First-principles data

crystal, space group, system, method, remark, result
cubic Al (aluminum), Fm-3m, "random distribution of Sn on the Al sublattice, 12.0 per 100 lattice sites", GGA-PBEsol, -, "root-mean-square displacement of atoms from their ideal lattice positions 0.12 Å; peak principal strain w.r.t. the perfect crystal of equal volume, any cell, error up to 2 percentage points 0.6 %"
cubic NiSi2 (nickel disilicide), Fm-3m, "random distribution of F on the Si sublattice, 2.9 per 100 lattice sites, or 4% of the Si sites", GGA-PBEsol, many defects may have changed form on relaxing; not fully relaxed, "root-mean-square displacement of atoms from their ideal lattice positions 0.23 Å; peak principal strain w.r.t. the perfect crystal of equal volume, any cell, error up to 2 percentage points 0.9 %"
hexagonal Ru (ruthenium), P6_3/mmc, "random distribution of Hf on the Ru sublattice, 12.0 per 100 lattice sites", GGA-PBEsol, -, "root-mean-square displacement of atoms from their ideal lattice positions 0.10 Å; peak principal strain w.r.t. the perfect crystal of equal volume, any cell, error up to 2 percentage points 0.7 %"
orthorhombic RhSi (rhodium silicide), Pnma, "randomly distributed Si vacancies, 12.0 per 100 lattice sites, or 24% of the Si sites", GGA-PBEsol, "the lattice partly rebuilt itself on relaxing; a cell changed shape, which a film might not allow; not fully relaxed", "root-mean-square displacement of atoms from their ideal lattice positions 0.73 Å; peak principal strain w.r.t. the perfect crystal of equal volume, any cell, error up to 2 percentage points 10.7 %"
tetragonal Al3Zr (zirconium trialuminide), I4/mmm, "randomly distributed N interstitials, D023 structure, 5.8 per 100 lattice sites", GGA-PBEsol, the interstitials may not be on their most stable site, "root-mean-square displacement of atoms from their ideal lattice positions 0.05 Å; peak principal strain w.r.t. the perfect crystal of equal volume, any cell, error up to 2 percentage points 0.4 %; mean coordination number (CN) of an interstitial with Al atoms 5; mean coordination number (CN) of an interstitial with Zr atoms 1"
orthorhombic TiSi2 (titanium disilicide), Fddd, "random distribution of F on the Si sublattice, 6.2 per 100 lattice sites, or 9% of the Si sites", GGA-PBEsol, many defects may have changed form on relaxing, "root-mean-square displacement of atoms from their ideal lattice positions 0.25 Å; peak principal strain w.r.t. the perfect crystal of equal volume, any cell, error up to 2 percentage points 0.7 %"
cubic W (tungsten), Im-3m, "random distribution of Zr on the W sublattice, 6.0 per 100 lattice sites", GGA-PBEsol, -, "root-mean-square displacement of atoms from their ideal lattice positions 0.03 Å; peak principal strain w.r.t. the perfect crystal of equal volume, any cell, error up to 2 percentage points 0.1 %"